DFT results

| formula | symmetry | experiment | method | C33 [GPa] | C44 [GPa] | C66 [GPa] |
|---|---|---|---|---|---|---|
| Ta₄AlC₃ MAX phase | - | - | DFT (PBE) | 372 | 172 | 144 |
| bcc lithium | - | C44 = 10.8 GPa (single crystal) | DFT (r2SCAN) | 14.3 | 11.1 | 11.1 |
| hexagonal hafnium diboride | - | - | LAK | 476 | 274 | 284 |
| lillianite (Pb₃Bi₂S₆) | - | - | optB88-vdW | 88.9 | 0.9 | 36.9 |
| goslarite (ZnSO₄·7H₂O) | - | - | optB86b-vdW | 36.7 | 12.1 | 19.3 |
| corundum-type V2O3 | R-3c | C33 = 336 GPa (high-temperature metallic phase, 273 K), C44 = 80 GPa (trigonal, single crystal, 293 K, ultrasonic) | DFT (PBEsol) | 433 | 166 | 102 |
| Mn₃O₄ (manganese(II,III) oxide) | #141 | - | BLYP | 105 | 45.8 | 29.3 |
| pseudobrookite-type magnesium dititanate | - | - | revPBE+D3 | 246 | 76.8 | 48.9 |
| rutile TiO2 | P42/mnm | C33 = 484 GPa (rutile, single crystal, 298 K, adiabatic), C44 = 125 GPa (rutile, single crystal, 293 K), C66 = 194.77 GPa (rutile, single crystal, 298 K) | r2SCAN+D4 | 522 | 130 | 242 |
| NbFeSb | F-43m | - | BLYP | 269 | 54.8 | 54.8 |
| geikielite (magnesium titanate) | #148 | - | DFT (LDA) | 285 | 87.8 | 97.4 |
| gamma′-Ni3Al | Pm-3m | C44 = 125.8 GPa (cubic, single crystal) | r2SCAN+D3 | 287 | 162 | 162 |